Simulation summary

[hybrid DFT (HSE06)] monoclinic HfO₂ [P2₁/c], molybdenum-for-hafnium substitution (MoHf), charge -3, spin 1/2, about C1 symmetry, nucleus: Mo with 5 O at 2.04 to 2.27 Å and 1 Hf at 2.74 Å, part of the defect and with the most spin (remark: not checked against measurements; this charge is never the stable one): quadrupole coupling eQVzz/h of ⁹⁵Mo = -4.11 MHz, field-gradient asymmetry η = 0.22